Simulation summary

## Ca4Ru2O9 (calcium ruthenium oxide) in P21/c
DFT-r2SCAN results
me*[010]: 3.2 m_0
effective mass of electrons at an angle of 4° to the normal of the ab plane: 5.5 m_0
electron effective mass along a direction 4° from [100]: 31 m_0

## SrZn3Sn2 intermetallic in C2/m
DFT-r2SCAN results
4d-projected local density of states at the Fermi level per eV per strontium atom: 0.28
3d-projected local density of states at the Fermi level per eV per zinc atom: 0.006
5s-projected local density of states at the Fermi level per eV per tin atom: 0.041
5p-projected local density of states at the Fermi level per eV per tin atom: 0.30

## Sc8P3Se4 in C2/m
DFT-r2SCAN results
unscreened plasma frequency: 2.81 eV
RMS Fermi velocity: 3.63 ×10⁵ m/s
ρλ: 25.1 ×10⁻¹⁶ Ω m²
ħω_p,min: 2.60 eV
highest plasma frequency ωp in any direction: 3.06 eV
ρ0λ along the best axis: 21.9 ×10⁻¹⁶ Ω m²

## (C6H10N2)(ClO4)2 in P-1
r²SCAN+rVV10 results
2p-projected electron count per N site in the occupied bands: 3.9
mean energy of the filled nitrogen 2p states measured from the valence band edge: -7.31 eV
3p-projected electron count per Cl site in the occupied bands: 1.4
mean energy of the filled chlorine 3p states measured from the valence band edge: -7.45 eV